non-crystalline 62HfO<sub>2</sub>-27TiO<sub>2</sub>-11ZrO<sub>2</sub> (mol%) / r²SCAN with HSE06's shift (remark: a learned potential made the glass) / calculated E<sub>g</sub> (Tauc): 4.342 eV / refractive index n at λ = 633 nm: 2.175
amorphous B45Zn22Al17Ca16 oxide / r²SCAN with HSE06's shift (remark: a learned potential made the glass) / calculated E<sub>g</sub> (Tauc): 4.912 eV / refractive index n at λ = 633 nm: 1.658
non-crystalline 71SnO<sub>2</sub>-16.8In<sub>2</sub>O<sub>3</sub>-12.3Al<sub>2</sub>O<sub>3</sub> (mol%) / r²SCAN with HSE06's shift (remark: a learned potential made the glass) / calculated E<sub>g</sub> (Tauc): 2.473 eV / refractive index n at λ = 633 nm: 2.033
non-crystalline Si<sub>28</sub>Ge<sub>8</sub>Te<sub>64</sub> / r²SCAN with HSE06's shift (remark: a learned potential made the glass; this method failed a lab check: Tauc gap, between like materials) / calculated E<sub>g</sub> (Tauc): 0.943 eV
non-crystalline 58ZrO<sub>2</sub>-42HfO<sub>2</sub> (mol%) / r²SCAN with HSE06's shift (remark: a learned potential made the glass) / calculated E<sub>g</sub> (Tauc): 5.136 eV / refractive index n at λ = 633 nm: 2.170
non-crystalline 68.4SiO<sub>2</sub>-15.8Al<sub>2</sub>O<sub>3</sub>-15.8B<sub>2</sub>O<sub>3</sub> (mol%) / r²SCAN with HSE06's shift (remark: a learned potential made the glass) / calculated E<sub>g</sub> (Tauc): 6.993 eV / refractive index n at λ = 633 nm: 1.496
non-crystalline Sb<sub>37</sub>Ge<sub>31</sub>Te<sub>27</sub>Se<sub>5</sub> / r²SCAN with HSE06's shift (remark: a learned potential made the glass; this method failed a lab check: Tauc gap, between like materials) / calculated E<sub>g</sub> (Tauc): 0.320 eV
non-crystalline 72.6HfO<sub>2</sub>-14Ta<sub>2</sub>O<sub>5</sub>-13.4Al<sub>2</sub>O<sub>3</sub> (mol%) / r²SCAN with HSE06's shift (remark: a learned potential made the glass) / calculated E<sub>g</sub> (Tauc): 4.988 eV / refractive index n at λ = 633 nm: 2.046
non-crystalline 67ZrO<sub>2</sub>-33TiO<sub>2</sub> (mol%) / r²SCAN with HSE06's shift (remark: a learned potential made the glass) / calculated E<sub>g</sub> (Tauc): 4.298 eV / refractive index n at λ = 633 nm: 2.260
amorphous Ba37Hf34Ta29 oxide / r²SCAN with HSE06's shift (remark: a learned potential made the glass) / calculated E<sub>g</sub> (Tauc): 5.289 eV / refractive index n at λ = 633 nm: 1.924
non-crystalline 93Nb<sub>2</sub>O<sub>5</sub>-7La<sub>2</sub>O<sub>3</sub> (mol%) / r²SCAN with HSE06's shift (remark: a learned potential made the glass) / calculated E<sub>g</sub> (Tauc): 4.158 eV
non-crystalline 81SiO<sub>2</sub>-15.5P<sub>2</sub>O<sub>5</sub>-3.6Y<sub>2</sub>O<sub>3</sub> (mol%) / r²SCAN with HSE06's shift (remark: a learned potential made the glass) / calculated E<sub>g</sub> (Tauc): 7.130 eV / refractive index n at λ = 633 nm: 1.506
non-crystalline 47.1Al<sub>2</sub>O<sub>3</sub>-21Ta<sub>2</sub>O<sub>5</sub>-31.9SrO (mol%) / r²SCAN with HSE06's shift (remark: a learned potential made the glass) / calculated E<sub>g</sub> (Tauc): 5.251 eV / refractive index n at λ = 633 nm: 1.793
non-crystalline 85Al<sub>2</sub>O<sub>3</sub>-15Nb<sub>2</sub>O<sub>5</sub> (mol%) / r²SCAN with HSE06's shift (remark: a learned potential made the glass) / calculated E<sub>g</sub> (Tauc): 4.559 eV / refractive index n at λ = 633 nm: 1.811
non-crystalline 19Nb<sub>2</sub>O<sub>5</sub>-10.7BaO-70.2TeO<sub>2</sub> (mol%) / r²SCAN with HSE06's shift (remark: a learned potential made the glass) / calculated E<sub>g</sub> (Tauc): 3.632 eV / refractive index n at λ = 633 nm: 2.124
non-crystalline 83.7SiO<sub>2</sub>-16.3P<sub>2</sub>O<sub>5</sub> (mol%) / r²SCAN with HSE06's shift (remark: a learned potential made the glass) / calculated E<sub>g</sub> (Tauc): 7.748 eV / refractive index n at λ = 633 nm: 1.490
non-crystalline 78SiO<sub>2</sub>-22Al<sub>2</sub>O<sub>3</sub> (mol%) / r²SCAN with HSE06's shift (remark: a learned potential made the glass) / calculated E<sub>g</sub> (Tauc): 6.504 eV / refractive index n at λ = 633 nm: 1.515
non-crystalline 59.2HfO<sub>2</sub>-23.9Al<sub>2</sub>O<sub>3</sub>-16.9Ta<sub>2</sub>O<sub>5</sub> (mol%) / r²SCAN with HSE06's shift (remark: a learned potential made the glass) / calculated E<sub>g</sub> (Tauc): 4.952 eV / refractive index n at λ = 633 nm: 1.992
non-crystalline 57.9SiO<sub>2</sub>-16.4Al<sub>2</sub>O<sub>3</sub>-15.1B<sub>2</sub>O<sub>3</sub>-10.5ZnO (mol%) / r²SCAN with HSE06's shift (remark: a learned potential made the glass) / calculated E<sub>g</sub> (Tauc): 5.803 eV / refractive index n at λ = 633 nm: 1.536
non-crystalline Hf<sub>0.54</sub>Si<sub>0.25</sub>Al<sub>0.21</sub>O<sub>1.153</sub>N<sub>0.494</sub> / r²SCAN with HSE06's shift (remark: a learned potential made the glass) / calculated E<sub>g</sub> (Tauc): 4.189 eV / refractive index n at λ = 633 nm: 2.087
non-crystalline 21.9Al<sub>2</sub>O<sub>3</sub>-7.1Nb<sub>2</sub>O<sub>5</sub>-71TeO<sub>2</sub> (mol%) / r²SCAN with HSE06's shift (remark: a learned potential made the glass) / calculated E<sub>g</sub> (Tauc): 3.805 eV / refractive index n at λ = 633 nm: 1.992
non-crystalline 67.5SnO<sub>2</sub>-32.5Ga<sub>2</sub>O<sub>3</sub> (mol%) / r²SCAN with HSE06's shift (remark: a learned potential made the glass) / calculated E<sub>g</sub> (Tauc): 2.442 eV / refractive index n at λ = 633 nm: 2.013
non-crystalline Ge<sub>21</sub>As<sub>9</sub>Se<sub>70</sub> / r²SCAN with HSE06's shift (remark: a learned potential made the glass; this method failed a lab check: Tauc gap, between like materials) / calculated E<sub>g</sub> (Tauc): 1.804 eV
non-crystalline 52HfO<sub>2</sub>-32SiO<sub>2</sub>-16SrO (mol%) / r²SCAN with HSE06's shift (remark: a learned potential made the glass) / calculated E<sub>g</sub> (Tauc): 5.856 eV / refractive index n at λ = 633 nm: 1.814